Computed values

Compound	Case	Functional	Remark	Electric quadrupole coupling constant C_Q of the O-17 nucleus [MHz]	Asymmetry parameter η of the electric field gradient tensor
low-density non-crystalline InGaZnO4 (mass density 5.24 g/cm³)	O atom (bonded to 3 In; 3.49 Å from the defect) at an O vacancy holding two H (charge 0; as two H on metals; the missing O was bonded to 2 In and 1 Ga; nearest metals Ga at 1.8 Å, In at 2.3 Å, In at 2.4 Å, Ga at 3.2 Å and Ga at 3.4 Å)	r2SCAN	such values missed their lab check; a learned potential made the glass	5.70	0.41